1. C12H10Br3N2Sb in #2: r²SCAN+rVV10 second-order elastic constant C44 3.1 GPa, second-order elastic constant C55 2.1 GPa, second-order elastic constant C66 31.9 GPa, second-order elastic constant C14 -1.4 GPa, second-order elastic constant C15 -1.2 GPa, second-order elastic constant C16 33.3 GPa